crystal & system & theory & remark & NQCC C_Q for ¹⁷O [MHz] \\
\hline
reduced-density amorphous InGaZnO$_4$ (ρ = 5.53 g cm⁻³) & O atom (bonded to 1 In, 1 Ga and 2 Zn; to 1 Ga and 2 Zn without the defect; 3.56 Å from the defect) at an O vacancy (charge +2; the missing O was bonded to 1 In, 2 Ga and 1 Zn; nearest metals In at 2.4 Å, Ga at 2.5 Å, Zn at 2.5 Å, Ga at 2.7 Å and Ga at 3.3 Å) & HSE06 on r²SCAN geometries & such values missed their lab check; a learned potential made the glass & 5.08 \\